DFT results

Calculations on copper at an interstitial site in zinc-blende InP with HSE06 + a hydrogenic model with r2SCAN's band mass (remark: a lower state may be missing; less sure for a partly filled d or f shell; this method missed its lab check) yield a (+1/0) donor level above the valence band of 1.41 eV and a (+1/0) donor level below the conduction band of 0.00 eV. With ωB97M-V/SMD//B3LYP-D4, we obtain for the aqueous reaction H3PO4 + Y(OH)2(OY(OH)2(H2O))(H2O) → Y(OH)2(OP(O)(OH)2)(H2O) + Y(OH)3(H2O) (undissociated molecules at 1 mol/L in pure water, no explicit solvent) (remark: checked against only a few measurements) a reaction Gibbs energy ΔrG at 25 °C of -35.5 kJ mol⁻¹ and an electronic energy of reaction of -41.7 kJ mol⁻¹. With HSE, we obtain for missing O atom with H added, near the boundary of amorphous HfO2 on amorphous InGa3Zn2O8 (1.4 Å into the amorphous InGa3Zn2O8 from interface 1) (remark: one site in one model; one charge is only metastable; the passivant doesn't stay bonded at the defect; includes a wider rearrangement of the stack; its depth differs with its charge; this method missed its lab check) a +3/+2 trap level above the valence band edge of amorphous InGa3Zn2O8 of 4.12 eV. With HSE, we obtain for a manganese atom occupying a silicon lattice site in 4H-SiC (space group P63mc) (on the hexagonal site of Si, net spin 4 μB at charge -1 and 5 μB at charge -2) (remark: such energies were too low in their lab check) an Eem^vert (e⁻ capture, initial q = -1) of 0.68 eV, a vertical absorption energy for exciting an electron from the defect at charge -2 to the conduction band of 1.39 eV, an Eem for hole capture at q = -2 (vertical, if radiative) of 1.75 eV and a vertical photoionization energy for hole emission from charge state -1 of 2.46 eV. With r²SCAN, we obtain for Ge-doped, O-deficient polar orthorhombic Pca2_1 Hf0.5Zr0.5O2 with Ge on 6.25% of cation sites and uncompensated vacancies on 1.56% of O sites (stress-free, one quasi-random Hf15Zr15Ge2O63 cell, uniform polarization reversal with the polar and spacer layers swapping roles) (remark: not checked against measurements) an energy of the switched state relative to the initial state, with the dopant sites unchanged of 16.5 meV per formula unit and a Psp (half the switching charge along c) of 42.5 μC cm⁻². With HSE, we obtain for a germanium atom occupying a silicon lattice site in beta-Si3N4 (space group P63/m) (in its lowest form at each charge) (remark: not checked against measurements) an algebraically smallest eigenvalue of Pij, the elastic dipole tensor, in the 0 charge state (positive if the crystal expands) of 6.0 eV, a median of the three elastic dipole tensor eigenvalues for the defect with charge 0 (positive when the crystal tends to expand) of 6.8 eV and a highest principal component of the elastic dipole tensor, P_max (charge state 0, positive for expansion of the host) of 6.9 eV. With RPBE//r2SCAN+rVV10, we obtain for the ligand transfer F* + SiCl2(CH3)2 → Cl* + SiFCl(CH3)2, which hands Cl to a top La atom (originally bonded to 9 F) on LaF3(0001) (1.33 nm² cell) (remark: r2SCAN+rVV10 missed its lab check on barriers; other bonds change too) an activation energy from the adsorbed state of 0.89 eV, a transition-state energy vs. reactants at infinite separation of 1.16 eV, a transition-state energy relative to the adsorbed products of 1.30 eV and a highest overall barrier between any state and a later state, with the desorption step counted of 1.16 eV. Calculations on As on N's site next to interstitial H in wurtzite GaN (space group P63mc) (charge +1, atom: As with 4 Ga at 2.27 to 2.28 Å, part of the defect) with HSE06 ΔSCF on r2SCAN geometries (remark: such values missed their lab check) yield an As 3d core-level binding energy shift relative to substitutional As on the Ga site in charge state +2 of -4.40 eV. With transition-state theory on r2SCAN+rVV10, we obtain for the reaction C2H5* + H2 → C2H6 + H* at a full inhibitor layer of iodoethane (bound by EtI → C2H5* + I*; 2.7 per nm²) on bare Cu(111) surface (1.48 nm² cell, gas at 10 Pa) (remark: this method missed its lab check on layers' densities and losses) a base-10 logarithm of the per-site net rate in s⁻¹ at 150 °C, assuming no competing reactions of -2.4, a base-10 logarithm of the per-site net rate in s⁻¹ at 250 °C, assuming no competing reactions of -1.4, a base-10 logarithm of the per-site net rate in s⁻¹ at 350 °C, assuming no competing reactions of -0.6 and a base-10 logarithm of the per-site net rate in s⁻¹ at 450 °C, assuming no competing reactions of -0.1. With harmonic transition-state theory on optB88-vdW//rev-vdW-DF2, we obtain for the reaction Ti(N(CH3)2)3* → Ti(N(CH3)2)2* + N(CH3)2* on Si-terminated C49-TiSi2(021) (axes a < c < b) (remark: the same calculation in rev-vdW-DF2 missed its lab check on barriers) a log10 of the forward rate coefficient in s⁻¹ at 200 °C of 11.3, a log10 of the forward rate coefficient in s⁻¹ at 300 °C of 11.6, a log10 of the forward rate coefficient in s⁻¹ at 400 °C of 11.8 and a log10(k_rev/s⁻¹) at 300 °C, per site at unit coverages of 6.3. Calculations on the reaction SiH3* + H* → SiH2* + H2(g) (elimination from an adsorbed fragment; the group's H leaves with the other site's H) at the two atoms of one dimer (Si-SiH3 and Si-H) on otherwise hydrogen-covered silicon (001)-(2×1) surface (2.36 nm² cell) with rev-vdW-DF2//r2SCAN+rVV10 (remark: not checked against measurements; its electronic state is in doubt; the path's product lies well above the lowest) yield a ΔE to the non-interacting products (reaction energy) of 2.64 eV and a desorption energy of the gaseous product of 0.04 eV. Calculations on the AB-type thermal ALD process for Ir on Ir(211) (A = Ir(C2H4)2Cp, B = O3) (doses: 10 Pa for 2 s then 100 Pa for 10 s, with 5 s purges) with a mean-field microkinetic model on r2SCAN+rVV10//rev-vdW-DF2 (worse than guessing on published processes) (remark: this model missed its lab check; every site acts as a step edge in the model; the precursor already loosens a ligand as it lands; the model has no sink for the precursor's carbon, so any that stays limits growth; saturation is unsure, as dense layers rebuild the surface; self-limited growth) yield a net growth per cycle (GPC) of Ir at 400 °C of 2.6 atoms/nm². Calculations on Mg at the coincidence interface of Cu(111) with Ta-terminated trigonal Ta2N(0001) (substituting on the most compressed Cu site, one solute atom per 0.72 nm², matched at 13:9 surface cells, rotated by 13.9°, Ta2N strained by -1.2% and -1.2%) with r²SCAN (remark: not checked against measurements; an idealized interface, with no sites tried inside the Ta2N) yield an energy of the segregated solute minus that of the solute on a substitutional site in bulk Cu of 0.56 eV. With transition-state theory on r2SCAN-D4//PBE0-D3(BJ), we obtain for the gas-phase reaction NbO(OtBu)3 → NbO(OH)(OtBu)2 + Me2C=CH2 (remark: not checked against measurements) a base-10 logarithm of the high-pressure limiting rate constant (in s⁻¹) at 200 °C of -7.4, a base-10 logarithm of the high-pressure limiting rate constant (in s⁻¹) at 300 °C of -3.5 and a base-10 logarithm of the high-pressure limiting rate constant (in s⁻¹) at 400 °C of -0.8. With r2SCAN+rVV10, we obtain for C2H6 on (1×1)-H/Ru(0001), H at fcc sites (coverage 0.99 per nm², intact) a net charge of the adsorbed species by Bader partitioning of -0.01 e and an adsorption-induced work function change of -0.07 eV. With HSE, we obtain for a substitutional titanium dopant in diamond (C) (remark: less sure for a partly filled d or f shell; the host's gap may be too narrow; this method missed its lab check) a (0/-1) acceptor level above the valence band of 4.12 eV and a (0/-1) acceptor level below the conduction band of 1.17 eV.